First-principles data

LDA run on NiTe2Zn (space group #160) (remark: doubtful) finished: density of states at the Fermi energy = 0.708 states/eV per atom
MACE-MPA-0 (machine-learned potential) run on M'-O4TaY, (001) biaxial strain, ε = -1.5% finished: energy difference ΔE with respect to the unstrained lattice = 4.076 meV per atom, ⟨σ∥⟩ (tension positive) = -3.548 GPa